Simulation summary

trigonal Pd2AuTe6 (P-31m, No. 162), (11-20) slab | optB86b-vdW | surface energy: 0.53 J/m²